formula	symmetry	functional	result	experiment
rhombohedral NbIr2B2	#160	r²SCAN	crystallographic density Dx 13.28 g/cm³; decomposition energy (negative if stable) 39 meV per atom; cohesive energy Ec 7.16 eV per atom; DOS at EF 0.22 per eV per atom	-
cubic In3SiS4	#217	r²SCAN	crystallographic density Dx 4.38 g/cm³; decomposition energy (negative if stable) 208 meV per atom; cohesive energy Ec 3.42 eV per atom; DOS at EF 0.36 per eV per atom	-
Cd6InSb4I3	Fm-3m	r2SCAN+rVV10	crystallographic density Dx 4.18 g/cm³; decomposition energy (negative if stable) 222 meV per atom; cohesive energy Ec 1.95 eV per atom	-
orthorhombic Na2TaNbO4	#51	r²SCAN	crystallographic density Dx 7.33 g/cm³; decomposition energy (negative if stable) 5 meV per atom; cohesive energy Ec 5.95 eV per atom	-
tetragonal titanium dioxide	#137	r²SCAN	crystallographic density Dx 4.49 g/cm³; decomposition energy (negative if stable) 121 meV per atom; cohesive energy Ec 6.66 eV per atom	TiO2 (phase not stated): cohesive energy 1913 kJ/mol, or 6.609 eV per atom (standard enthalpy of atomisation at 298 K); TiO2 (rutile, P42/mnm): density 4.2 g/cm³ (specific gravity)
LaHfZr4GeNbO16	P21	r²SCAN	crystallographic density Dx 6.49 g/cm³; decomposition energy (negative if stable) 58 meV per atom; cohesive energy Ec 7.08 eV per atom	-
cubic Mn2CoPd	#225	r²SCAN	crystallographic density Dx 8.49 g/cm³; decomposition energy (negative if stable) 121 meV per atom; cohesive energy Ec 4.07 eV per atom; DOS at EF 0.38 per eV per atom	-
trigonal Li5MgZnAs3	#156	r²SCAN	crystallographic density Dx 3.47 g/cm³; decomposition energy (negative if stable) 18 meV per atom; cohesive energy Ec 2.73 eV per atom	-
rhombohedral V2B2C	#166	PBEsol	crystallographic density Dx 5.53 g/cm³; decomposition energy (negative if stable) 84 meV per atom; DOS at EF 0.58 per eV per atom	-
rhombohedral Pb3Ta4O13	#160	r²SCAN	crystallographic density Dx 8.71 g/cm³; decomposition energy (negative if stable) 13 meV per atom; cohesive energy Ec 6.46 eV per atom	-
orthorhombic Ti2NbWC4	#65	r²SCAN	crystallographic density Dx 8.37 g/cm³; decomposition energy (negative if stable) 50 meV per atom; cohesive energy Ec 7.46 eV per atom; DOS at EF 0.33 per eV per atom	-
wurtzite ZnS	P63mc	r²SCAN	crystallographic density Dx 4.13 g/cm³; decomposition energy (negative if stable) -597 meV per atom; cohesive energy Ec 3.19 eV per atom	density 4.09 g/cm³ (wurtzite 2H, X-ray density); ZnS (zincblende, F-43m): cohesive energy 3.11 eV per atom
hexagonal W7MoSe16	#187	r2SCAN+rVV10	crystallographic density Dx 8.86 g/cm³; decomposition energy (negative if stable) 0 meV per atom; cohesive energy Ec 5.13 eV per atom	-
orthorhombic Cs2YReN4	#31	r²SCAN	crystallographic density Dx 5.44 g/cm³; decomposition energy (negative if stable) 25 meV per atom; cohesive energy Ec 4.85 eV per atom	-
orthorhombic TlAuS	#63	r²SCAN	crystallographic density Dx 8.75 g/cm³; decomposition energy (negative if stable) 32 meV per atom; cohesive energy Ec 3.13 eV per atom	-
Ba2HfTaO6	Fm-3m	r²SCAN	crystallographic density Dx 8.59 g/cm³; cohesive energy Ec 6.93 eV per atom; DOS at EF 0.209 per eV per atom	-
cubic silica	#217	r²SCAN	crystallographic density Dx 1.77 g/cm³; decomposition energy (negative if stable) 16 meV per atom; cohesive energy Ec 6.46 eV per atom	SiO2 (phase not stated): density 2.65 g/cm³ (crystalline), cohesive energy 1861.3 kJ/mol (atomization enthalpy from thermochemical formation enthalpies)
rhombohedral SrAlGeO3(BO3)	#148	r²SCAN	crystallographic density Dx 4.27 g/cm³; decomposition energy (negative if stable) 38 meV per atom; cohesive energy Ec 5.98 eV per atom	-
orthorhombic neodymium oxyfluoride	#62	r2SCAN+rVV10	crystallographic density Dx 7.23 g/cm³; decomposition energy (negative if stable) 19 meV per atom	NdOF (phase not stated): density 6.69 g/cm³
MgVO2	P4/mmm	r2SCAN+U	crystallographic density Dx 4.56 g/cm³; decomposition energy (negative if stable) 19 meV per atom	-
tetragonal ZrSn2O6	#136	r²SCAN	crystallographic density Dx 6.33 g/cm³; decomposition energy (negative if stable) 47 meV per atom; cohesive energy Ec 5.70 eV per atom	-
tetragonal Zr4N5	#87	r²SCAN	crystallographic density Dx 6.15 g/cm³; decomposition energy (negative if stable) 56 meV per atom; cohesive energy Ec 6.97 eV per atom; DOS at EF 0.19 per eV per atom	-
rhombohedral CoBO3	#167	r2SCAN+U	crystallographic density Dx 4.99 g/cm³; decomposition energy (negative if stable) 49 meV per atom	-
orthorhombic DyAlB4	#55	r²SCAN	crystallographic density Dx 6.34 g/cm³; decomposition energy (negative if stable) 9 meV per atom; DOS at EF 0.11 per eV per atom	-